- CaCrFMgO4 (C2/c): r²SCAN+U average electron effective mass 7.70 mₑ
- CsCeMnSe3 (Cmcm): r²SCAN+rVV10 average electron effective mass 7.80 mₑ
- AuCl2Fr3 (Immm): r²SCAN+rVV10 average electron effective mass 0.68 mₑ
- Tl4PbI6 (Pbam): r²SCAN+rVV10 average electron effective mass 0.37 mₑ
- Cs2O12SrV4 (P4/mmm): r²SCAN average electron effective mass 3.30 mₑ
- GeIn7O8Rh (F-43m): r²SCAN average electron effective mass 0.19 mₑ
- EuI8Pb3 (R-3m): r²SCAN+rVV10 average electron effective mass 0.42 mₑ
- Bi7O24ScTi6 (P1): r²SCAN average electron effective mass 1.30 mₑ